YMnSi (Pnma); r²SCAN; shear modulus G 58 GPa; modulus of elasticity in tension 142 GPa
antiperovskite AlCo3C; r²SCAN; shear modulus G 122 GPa; modulus of elasticity in tension 310 GPa
rubidium zinc antimonide (Rb2Zn5Sb4) (Cmcm); r²SCAN; shear modulus G 22 GPa; modulus of elasticity in tension 56 GPa
Ag7PS6 (P213); r²SCAN; shear modulus G 14 GPa; modulus of elasticity in tension 38 GPa